{"compound": "NaCl-type cupric oxide", "method": "r2SCAN+rVV10", "density of electronic states g(E) within roughly 0.4 eV on either side of the Fermi level [states/eV per atom]": 0.716}
{"compound": "NiSn", "space_group": "P63/mmc", "method": "HSE06", "density of electronic states g(E) within roughly 0.4 eV on either side of the Fermi level [states/eV per atom]": 0.387}
{"compound": "ZnPd₂Ta", "space_group": "Fmmm", "method": "LDA", "density of electronic states g(E) within roughly 0.4 eV on either side of the Fermi level [states/eV per atom]": 0.779}
{"compound": "MoTa₅CN₅", "space_group": "P3m1", "method": "PBEsol", "density of electronic states g(E) within roughly 0.4 eV on either side of the Fermi level [states/eV per atom]": 0.241, "isotropic shear modulus μ (Hill approximation) [GPa]": 232.4, "E_VRH [GPa]": 571.7, "elastic stiffness coefficient c11 [GPa]": 649.5, "elastic stiffness coefficient c12 [GPa]": 203.8, "elastic stiffness coefficient c13 [GPa]": 162.5}